formula	symmetry	theory	magnetisation [T]	spin polarisation at Fermi level [%]
NiTi3S6	#163	DFT (r2SCAN)	0.019	-56
BaSrPdAl	#160	r2SCAN+rVV10	0.048	-30